[GGA-PBEsol] ZnCrPO5 (space group No. 2), neutral point defect Li_i, 32-atom cell (remark: doubtful): net spin moment of the cell = 0.215 μB, largest spin moment on one atom = 2.645 μB
[GGA-PBEsol] InGa7P6As2 (space group Cm): calculated widest gap near the Fermi level = 1.018 eV, calculated gap between filled and empty levels = 1.018 eV
[rVV10] WCl3Br (space group C2/m), I substituting for Br, 1 in 6: substitution energy = 0.43 eV
[HSE06 hybrid DFT] (100) IrCo7Ni2 surface (space group No. 12), 12.5 Å film: net magnetic moment = 1.61 μB/atom
[r²SCAN+D3(BJ)] CdHgS2 (space group R-3m), (10-10) surface, 5.9 Å film: ionization energy = 4.54 eV
[r²SCAN+D3(BJ)] Ga5AlAs2Sb4 (space group No. 6), neutral point defect Sb_i, 24-atom cell, from the pure elements: formation energy = 3.43 eV
[DD-RSH-CAM] ZrOTe (space group No. 129): calculated widest gap near the Fermi level = 1.317 eV, calculated gap between filled and empty levels = 1.317 eV
[r2SCAN meta-GGA] Co7Ag5Cu2 (space group No. 156), point defect Cd_Cu (site 2 of 2), 25% Cd: density of states within about 0.4 eV of the Fermi level = 0.625 states/eV per atom, spin polarisation near the Fermi level = -57.19 %, net spin moment of the cell = 26.58 μB, largest spin moment on one atom = 2.057 μB
[GGA-PBEsol] Cd6Zn2Se5Te3 (space group No. 156), point defect Sb_Se (site 2 of 5), 1 in 15 (remark: doubtful): net spin moment of the cell = 0.131 μB, largest spin moment on one atom = 0.026 μB
[r2SCAN meta-GGA] paratellurite (TeO2), point defect Ag_Te, 1 in 16: lattice constant a = 4.856 Å, lattice constant c = 7.589 Å, mean distance from the doped site to its 4 nearest neighbours = 2.100 Å, change in volume per atom = -1.027 %
[vdW-DF-cx] Au3In (space group Pmmn), (001) surface, 20.5 Å film: work function = 4.79 eV
[HSE06 hybrid DFT] Mg6Y2Zr (space group P6/mmm), (10-10) surface, 7.7 Å film: work function = 3.78 eV